DFT results

GGA-PBEsol run on Ta4V3 [P6/mmm, #191] (remark: without LO-TO splitting) finished: highest zone-center phonon frequency = 302 cm⁻¹
SevenNet-0 (machine-learned potential) run on CaCoPd2Ga4 [R-3m, #166] (remark: without LO-TO splitting) finished: highest zone-center phonon frequency = 180 cm⁻¹
r²SCAN+D3(BJ) run on C2H9N11O8 [C2/c], at 0.5 GPa (remark: without LO-TO splitting) finished: highest zone-center phonon frequency = 3612 cm⁻¹
PET-OMat-S (machine-learned potential) run on Nb10Mo [C2/m, #12] (remark: without LO-TO splitting) finished: highest zone-center phonon frequency = 210 cm⁻¹
PET-OMAD-S+D3(BJ) (machine-learned potential) run on InGa2S3 [C2/m, #12] (remark: without LO-TO splitting) finished: highest zone-center phonon frequency = 358 cm⁻¹
HSE06+D3(BJ) run on C5H5N3O [P-1, #2] (remark: without LO-TO splitting) finished: highest zone-center phonon frequency = 3638 cm⁻¹
r²SCAN+D3(BJ) run on C28H20F4N6 [P21/m, #11], at 3 GPa (remark: doubtful: the cell isn't fully relaxed; without LO-TO splitting) finished: highest zone-center phonon frequency = 3495 cm⁻¹
GGA-PBEsol run on Ca3Cd2As4 [C2/m, #12] (remark: without LO-TO splitting) finished: highest zone-center phonon frequency = 215 cm⁻¹
HSE06+D3 run on α-KrF2 [I4/mmm, #139], at 1 GPa (remark: without LO-TO splitting) finished: highest zone-center phonon frequency = 528 cm⁻¹
PET-OMat-S (machine-learned potential) run on SnNi5 [P-62m, #189] (remark: without LO-TO splitting) finished: highest zone-center phonon frequency = 268 cm⁻¹
rev-vdW-DF2 run on Y2S2Se [R-3m, #166] (remark: without LO-TO splitting) finished: highest zone-center phonon frequency = 284 cm⁻¹
MACE-MPA-0 (machine-learned potential) run on Ti5Ga6 [Cmmm, #65] (remark: without LO-TO splitting) finished: highest zone-center phonon frequency = 262 cm⁻¹
GGA-PBEsol run on PtPdTe3Se [P3m1, #156] (remark: without LO-TO splitting) finished: highest zone-center phonon frequency = 196 cm⁻¹
SevenNet-0 (machine-learned potential) run on MgLa2Zn3 [P4/mmm, #123] (remark: without LO-TO splitting) finished: highest zone-center phonon frequency = 184 cm⁻¹
PET-OMat-S (machine-learned potential) run on CdAsP [C2, #5] (remark: without LO-TO splitting) finished: highest zone-center phonon frequency = 426 cm⁻¹
MACE-MPA-0 (machine-learned potential) run on SrZnAsH [R-3m] (remark: without LO-TO splitting) finished: highest zone-center phonon frequency = 1228 cm⁻¹